We ran DFT (LDA) on a freestanding sheet of BiSbTe<sub>3</sub> (ε<sub>biax</sub> = +3.2% in plane) and found that its total energy per atom referenced to zero strain is 15.44 meV per atom and its mean normal membrane stress (tension positive) is 2.283 N/m.

When WSSe (P-3m1, trigonal) is calculated with PBE+D3(BJ), the K<sub>0</sub> is 61 GPa.